Computed values

1. Ir2LaB2C (space group I4/mmm, tetragonal), (1 0 0) surface, 3.8 Å film: rev-vdW-DF2 work function 4.4 eV
2. TiNi2Cu (space group P4/mmm), neutral Ti-on-Ni antisite, 32-atom cell, from the pure elements: r2SCAN+rVV10 formation energy 1.3 eV
3. Pt2FeTa (space group I4/mmm, tetragonal), neutral iron monovacancy, 36-atom cell: DFT-PBEsol density of states within about 0.4 eV of the Fermi level 0.598 states/eV per atom, spin polarisation near the Fermi level -40.39 %, net spin moment of the cell 17.23 μB, largest spin moment on one atom 2.308 μB
4. Nb3B4 (space group C2/m, monoclinic), sodium atom occupying a niobium lattice site (12-fold site), 1 in 15: HSE12s density of states within about 0.4 eV of the Fermi level 0.184 states/eV per atom